We ran r2SCAN + one-dimensional multiphonon theory with HSE06 coupling on W on Hf's site next to interstitial H in monoclinic HfO2 in P21/c (net spin 2 μB at charge -1 and 1 μB at charge -2, in a metastable form at charge -2) (remark: one charge would lose its carrier to a band; from an extrapolated curve; such values missed their lab check badly, and real capture can be far faster) and found that its electron-capture cross section of the -1 charge state at 300 K, direct multiphonon process is 2.2e-22 cm².
When a N_i center in monoclinic ZrO2 (total magnetic moment 0 μB for q = +1 and 1 μB for q = 0, metastable configuration at q = +1) is calculated with DD-r2SCAN + one-dimensional multiphonon theory with HSE06 coupling (remark: a lower electronic state was found; one charge is never the lowest (negative U); one vibration describes it poorly; the host also self-traps holes; such values missed their lab check badly, and real capture can be far faster), the hole capture cross section by direct multiphonon emission at 300 K for the defect in charge state 0 is 1.1e-18 cm².
When a nearest-neighbor v_C–N_C pair in 4H-SiC in P6_3mc (hk configuration on the C sublattice, M = 0 μB (q = +3) and 1 μB (q = +2), metastable geometry in the +2 charge state) is calculated with r2SCAN + one-dimensional multiphonon theory with HSE06 coupling (remark: the pair isn't bound at some charges; the repulsion is overstated; such values missed their lab check badly, and real capture can be far faster), the hole capture cross section by direct multiphonon emission at 300 K for the defect in charge state +2 is 4.3e-20 cm².
When a Sb_N center in Al1 N1 (spin state with total moment 2 μB for defect charge +2 and 1 μB for defect charge +1) is calculated with r2SCAN + one-dimensional multiphonon theory with HSE06 coupling (remark: the spin is unsure; from an extrapolated curve; other routes probably dominate; such values missed their lab check badly, and real capture can be far faster), the hole capture cross section by direct multiphonon emission at 300 K for the defect in charge state +1 is 2e-21 cm².
We ran HSE06 + one-dimensional multiphonon theory on a Ga_Sn center in rutile SnO2 in P4_2/mnm (spin state with total moment 1 μB for defect charge 0 and 0 μB for defect charge -1) (remark: the carrier changes its orbital on the way; from an extrapolated curve; near or past the s-wave limit, so it only shows fast capture; such values missed their lab check badly, and real capture can be far faster) and found that its hole capture cross section by direct multiphonon emission at 300 K for the defect in charge state -1 is 5e-13 cm², its hole capture cross section by direct multiphonon emission at 150 K for the defect in charge state -1 is 7.7e-13 cm², its hole capture cross section by direct multiphonon emission at 450 K for the defect in charge state -1 is 3.9e-13 cm², its nonradiative hole capture coefficient at 300 K, direct multiphonon emission, for a centre initially in charge state -1 is 5e-06 cm³/s and its Ea(σp) near 300 K, q = -1 before capture is -0.02 eV.
When an As_O center in O1 Zn1 (spin state with total moment 0 μB for defect charge +3 and 1 μB for defect charge +2) is calculated with HISS + one-dimensional multiphonon theory with HSE06 coupling (remark: it has rearranged away from the named sites; the same atoms are lower as another defect; a lower electronic state was found; one charge is never the lowest (negative U); one vibration describes it poorly; from an extrapolated curve; other routes probably dominate; near or past the s-wave limit, so it only shows fast capture; such values missed their lab check badly, and real capture can be far faster), the electron-capture cross section of the +3 charge state at 300 K, direct multiphonon process is 6.5e-14 cm².
We ran r2SCAN + one-dimensional multiphonon theory with HSE06 coupling on a N_i center in alpha-Al2O3 in R-3c (spin state with total moment 2 μB for defect charge +1 and 1 μB for defect charge 0) (remark: the same atoms are lower as another defect; such values missed their lab check badly, and real capture can be far faster) and found that its hole capture cross section by direct multiphonon emission at 300 K for the defect in charge state 0 is 2.8e-16 cm².
When a nearest-neighbor v_In–Zn_In pair in bixbyite In2O3 (at In sites with 6 O neighbors (average 2.18 Å) and 6 O neighbors (average 2.19 Å), spin moment 3 μB in the +1 charge state and 2 μB in the 0 charge state) is calculated with HISS + one-dimensional multiphonon theory with HSE06 coupling (remark: the same atoms are lower as another defect; the spin is unsure; the host also self-traps holes; from an extrapolated curve; near or past the s-wave limit, so it only shows fast capture; such values missed their lab check badly, and real capture can be far faster), the hole capture cross section by direct multiphonon emission at 300 K for the defect in charge state 0 is 1.2e-14 cm².
When Be on Ga's site next to a vacancy of As in zinc-blende GaAs in F-43m (net spin 0 μB at charge 0 and 1 μB at charge -1, in a metastable form at charge 0) is calculated with DD-r2SCAN + one-dimensional multiphonon theory with HSE06 coupling (remark: one charge is never the lowest (negative U); such values missed their lab check badly, and real capture can be far faster), the electron-capture cross section of the 0 charge state at 300 K, direct multiphonon process is 1.2e-15 cm².
We ran HISS + one-dimensional multiphonon theory with HSE06 coupling on a Cr_La center in hexagonal La2O3 in P-3m1 (spin state with total moment 1 μB for defect charge +2 and 2 μB for defect charge +1) (remark: the host also self-traps holes; such values missed their lab check badly, and real capture can be far faster) and found that its hole capture cross section by direct multiphonon emission at 300 K for the defect in charge state +1 is 3e-17 cm².
We ran HISS + one-dimensional multiphonon theory with HSE06 coupling on a Ge_Cd center in Cd1 Te1 (spin state with total moment 0 μB for defect charge +2 and 1 μB for defect charge +1) (remark: from an extrapolated curve; other routes probably dominate; such values missed their lab check badly, and real capture can be far faster) and found that its electron-capture cross section of the +2 charge state at 300 K, direct multiphonon process is 2e-17 cm².
When a nearest-neighbor C_Si–B_Si pair in beta-Si3N4 (total magnetic moment 2 μB for q = +1 and 1 μB for q = 0, metastable configuration at q = 0) is calculated with HISS + one-dimensional multiphonon theory with HSE06 coupling (remark: from an extrapolated curve; such values missed their lab check badly, and real capture can be far faster), the hole capture cross section by direct multiphonon emission at 300 K for the defect in charge state 0 is 1.1e-14 cm².
We ran HISS + one-dimensional multiphonon theory with HSE06 coupling on a nearest-neighbor v_Ga–Hf_In pair in Ga1 In1 O4 Zn1 in P2/m (cations ordered, In site, first shell of 6 O with mean distance 2.19 Å, m_tot = 2 μB at q = 0 and 1 μB at q = -1) (remark: one charge is never the lowest (negative U); from an extrapolated curve; near or past the s-wave limit, so it only shows fast capture; depends on where the coupling is taken; such values missed their lab check badly, and real capture can be far faster) and found that its hole capture cross section by direct multiphonon emission at 300 K for the defect in charge state -1 is 5.2e-14 cm².
We ran HSE06 + one-dimensional multiphonon theory on a nearest-neighbor Te_Si–Pt_Si pair in Si (spin state with total moment 1 μB for defect charge +1 and 0 μB for defect charge 0) (remark: the spin is unsure; from an extrapolated curve; other routes probably dominate; such values missed their lab check badly, and real capture can be far faster) and found that its hole capture cross section by direct multiphonon emission at 300 K for the defect in charge state 0 is 1.9e-18 cm², its hole capture cross section by direct multiphonon emission at 150 K for the defect in charge state 0 is 4e-21 cm², its hole capture cross section by direct multiphonon emission at 450 K for the defect in charge state 0 is 3.1e-17 cm², its nonradiative hole capture coefficient at 300 K, direct multiphonon emission, for a centre initially in charge state 0 is 3e-11 cm³/s and its Ea(σp) near 300 K, q = 0 before capture is 0.20 eV.
When a nearest-neighbor H_i–C_O pair in ordered Hf0.5Zr0.5O2 in Pc (at an O site coordinated by 1 Hf and 2 Zr (mean distance 2.11 Å), magnetic moment 0 μB in charge state +1 and 1 μB in charge state 0) is calculated with DD-r2SCAN + one-dimensional multiphonon theory with HSE06 coupling (remark: a lower electronic state was found; one charge is never the lowest (negative U); one vibration describes it poorly; from an extrapolated curve; near or past the s-wave limit, so it only shows fast capture; such values missed their lab check badly, and real capture can be far faster), the electron-capture cross section of the +1 charge state at 300 K, direct multiphonon process is 4.5e-13 cm².
We ran DD-r2SCAN + one-dimensional multiphonon theory with HSE06 coupling on a Cu_Hf center in hafnon (HfSiO4) (spin state with total moment 3 μB for defect charge 0 and 2 μB for defect charge -1) (remark: the same atoms are lower as another defect; the spin is unsure; the carrier moves to other atoms on the way, and a lower barrier may exist; near or past the s-wave limit, so it only shows fast capture; such values missed their lab check badly, and real capture can be far faster) and found that its hole capture cross section by direct multiphonon emission at 300 K for the defect in charge state -1 is 5.2e-15 cm².
When a La_Ca center in fluorite CaF2 (spin state with total moment 0 μB for defect charge -1 and 1 μB for defect charge -2) is calculated with DD-r2SCAN + one-dimensional multiphonon theory with HSE06 coupling (remark: such values missed their lab check badly, and real capture can be far faster), the electron-capture cross section of the -1 charge state at 300 K, direct multiphonon process is 8.4e-21 cm².
When a nearest-neighbor Cu_i–C_O pair in quartz (SiO2) in P3_221 (total magnetic moment 1 μB for q = 0 and 0 μB for q = -1, metastable configuration at q = -1) is calculated with HSE06 + one-dimensional multiphonon theory (remark: depends on where the coupling is taken; such values missed their lab check badly, and real capture can be far faster), the electron-capture cross section of the 0 charge state at 300 K, direct multiphonon process is 2.6e-18 cm², the electron-capture cross section of the 0 charge state at 150 K, direct multiphonon process is 1.7e-18 cm², the electron-capture cross section of the 0 charge state at 450 K, direct multiphonon process is 5.2e-18 cm², the electron capture coefficient Cn at 300 K by direct multiphonon capture, initial charge state 0 is 4.4e-11 cm³/s and the Ea of the electron capture cross section around 300 K, defect initially in charge state 0 is 0.03 eV.
When a Co_Ti center in tetragonal SrTiO3 in I4/mcm (total magnetic moment 1 μB for q = 0 and 2 μB for q = -1, metastable configuration at q = -1) is calculated with HISS + one-dimensional multiphonon theory with HSE06 coupling (remark: the spin is unsure; a lower electronic state was found; depends on the cell's size; may include a distortion of the host itself; from an extrapolated curve; depends on where the coupling is taken; such values missed their lab check badly, and real capture can be far faster), the electron-capture cross section of the 0 charge state at 300 K, direct multiphonon process is 1.4e-18 cm².
We ran HISS + one-dimensional multiphonon theory with HSE06 coupling on a S_Zn center in zinc-blende ZnS (spin state with total moment 0 μB for defect charge 0 and 1 μB for defect charge -1) (remark: a lower electronic state was found; the carrier changes its orbital on the way; from an extrapolated curve; such values missed their lab check badly, and real capture can be far faster) and found that its electron-capture cross section of the 0 charge state at 300 K, direct multiphonon process is 1.8e-15 cm².